Zn3STe2 (space group No. 21), atomic ordering with C222 symmetry by hybrid DFT (HSE06) -> unit-cell edge length a 4.243 angstrom, unit-cell parameter b 7.019 angstrom, cell parameter along the c axis 9.366 angstrom, ρ_calc 5.756 g/cm³, mean nearest-neighbour distance 2.556 angstrom
HfSnSe4 (space group No. 164), biaxially strained by +2% in the (0001) plane by r²SCAN+D3(BJ) -> unit-cell edge length a 3.860 angstrom, cell parameter along the c axis 12.30 angstrom, ρ_calc 6.413 g/cm³, mean nearest-neighbour distance 2.705 angstrom, shortest bond length from Sn to its first coordination sphere 2.722 angstrom, d_max from Sn to its first coordination shell 2.722 angstrom
LuAuO2 (space group No. 166) by hybrid DFT (HSE06) -> unit-cell edge length a 3.483 angstrom, cell parameter along the c axis 18.19 angstrom, ρ_calc 10.53 g/cm³, mean nearest-neighbour distance 2.081 angstrom
Pb4SnS3Se2 (space group I4/mmm), -2% uniaxial strain along [110] by hybrid DFT (HSE06) -> unit-cell edge length a 4.221 angstrom, cell parameter along the c axis 30.17 angstrom, ρ_calc 7.426 g/cm³, mean nearest-neighbour distance 2.944 angstrom, shortest bond length from Sn to its first coordination sphere 2.951 angstrom, d_max from Sn to its first coordination shell 3.017 angstrom
Ru2PtPdNi4 (space group No. 25), biaxially strained by +1% in the (010) plane by DFT (r2SCAN) -> unit-cell edge length a 3.719 angstrom, unit-cell parameter b 3.699 angstrom, cell parameter along the c axis 7.328 angstrom, ρ_calc 12.16 g/cm³, mean nearest-neighbour distance 2.553 angstrom, shortest bond length from Ni to its first coordination sphere 2.499 angstrom
hexagonal gallium telluride, under 2 GPa pressure by r²SCAN+D3(BJ) -> unit-cell edge length a 4.011 angstrom, cell parameter along the c axis 16.35 angstrom, ρ_calc 5.754 g/cm³, mean nearest-neighbour distance 2.520 angstrom, shortest bond length from Te to its first coordination sphere 2.639 angstrom, d_max from Te to its first coordination shell 2.639 angstrom; vs experiment: GaTe (hexagonal, layered, P63/mmc) at ambient pressure: a = 4.02, c = 16.71 Å; GaTe (monoclinic, C2/m) at ambient pressure: density 5.44 g/cm³
Rb2GeClBr5 (space group No. 107) by hybrid DFT (HSE06) -> unit-cell edge length a 7.522 angstrom, cell parameter along the c axis 10.57 angstrom, ρ_calc 3.767 g/cm³, mean nearest-neighbour distance 2.723 angstrom, shortest bond length from Ge to its first coordination sphere 2.298 angstrom, d_max from Ge to its first coordination shell 2.489 angstrom
Be8CoIrAl2 (space group P-4m2), at 6 GPa by hybrid DFT (HSE06) -> unit-cell edge length a 4.202 angstrom, cell parameter along the c axis 11.88 angstrom, ρ_calc 5.975 g/cm³, mean nearest-neighbour distance 2.199 angstrom, shortest bond length from Ir to its first coordination sphere 2.462 angstrom, d_max from Ir to its first coordination shell 2.606 angstrom
Cu4ZnSn (space group No. 12) by DFT (r2SCAN) -> unit-cell edge length a 8.674 angstrom, unit-cell parameter b 3.399 angstrom, cell parameter along the c axis 5.895 angstrom, ρ_calc 8.870 g/cm³, mean nearest-neighbour distance 2.560 angstrom, conventional unit cell angle β 109.2 deg
Sr2AuAl (space group No. 38) by DFT (r2SCAN) -> unit-cell edge length a 4.579 angstrom, unit-cell parameter b 4.992 angstrom, cell parameter along the c axis 11.11 angstrom, ρ_calc 5.219 g/cm³, mean nearest-neighbour distance 2.921 angstrom
Nb3Ni2Si (space group Fd-3m) by DFT-PBE -> unit-cell edge length a 11.22 angstrom
anti-ReO3 copper nitride by DFT (r2SCAN) -> unit-cell edge length a 3.787 angstrom, ρ_calc 6.258 g/cm³, mean nearest-neighbour distance 1.893 angstrom, shortest bond length from N to its first coordination sphere 1.893 angstrom, d_max from N to its first coordination shell 1.893 angstrom; vs experiment: a = 3.813 Å (anti-ReO3 type), density 5.84 g/cm³ (298 K)